Computed values

DFT-PBEsol run on rhombohedral CuAuRh₂Sc₄ (R3̄m, no. 166) finished: density of electronic states g(E) within roughly 0.2 eV on either side of the Fermi level = 0.606 states/eV per atom, G_VRH = 43.27 GPa, E_Hill = 116.8 GPa, C11 = 190.2 GPa, C12 = 101.6 GPa, C13 = 94.87 GPa
DFT-PBEsol run on Y6CoSn2 (P31m), neutral Sn vacancy, 27-atom cell, from the pure elements finished: formation energy E_f = 3.1 eV
rSCAN run on orthorhombic Al₁₁Ti₅ (Pmm2, no. 25) (remark: doubtful: it includes the strain energy of another functional's geometry) finished: ΔEf = -0.2 eV per atom
optB88-vdW run on hexagonal close-packed elemental barium(101̄0), film thickness 11.3 Å finished: WF = 2.5 eV [experimental value: Ba (Im-3m): work function = 2.39 eV (contact potential)]
HISS run on tetragonal Zr₂N₂O (I4/mmm, no. 139) (remark: doubtful) finished: directionally averaged hole effective mass (harmonic mean) = 0.708 mₑ
PBEsol+U run on scheelite scandium orthovanadate(001), film thickness 7.9 Å finished: electron affinity χ = 5.1 eV
rVV10 run on ZrWCoSi2 (I-4m2) finished: density of electronic states g(E) within roughly 0.2 eV on either side of the Fermi level = 0.855 states/eV per atom, spin polarisation of the electronic states near the Fermi level = -32.91 %, maximum atom-resolved spin moment = 0.831 μ_B
EAM (force field) run on Pd8Ni3Pt (P1) finished: cell volume per atom = 14 A^3/atom
DFT-r2SCAN run on rhombohedral Sc₂Se₃ (scandium sesquiselenide) (R3̄c, no. 167) finished: directionally averaged hole effective mass (harmonic mean) = 0.339 mₑ
r²SCAN+D3(BJ)-ATM run on rhombohedral Sc₇BCl₁₂ (R3̄, no. 148), magnesium dopant on a scandium site (MgSc) (next to 6 Cl), 1/14 substitution finished: density of electronic states g(E) within roughly 0.4 eV on either side of the Fermi level = 0.388 states/eV per atom
DFT-PBEsol run on tetragonal CrV₂Ti(110) (P4/mmm, no. 123), film thickness 4.1 Å finished: density of electronic states g(E) within roughly 0.2 eV on either side of the Fermi level = 1.553 states/eV per atom
TM run on TlLi₂AsI₆, (112̄0) surface slab, ~11 Å thick, indexed on the ordered crystal's axes, outermost I replaced by Br (remark: doubtful: a label or description may not fit the structure that was computed) finished: ionisation energy = 6.1 eV